## Pb2ZrO2Se2 (I4/mmm, tetragonal)
SevenNet-0 (machine-learned potential) results
elastic constant C44: 20.64 GPa
Poisson's ratio νH in the Hill approximation: 0.296
polycrystalline longitudinal sound velocity: 3.968 km/s
isotropic aggregate VS: 2.137 km/s
Debye temperature (elastic): 256.7 K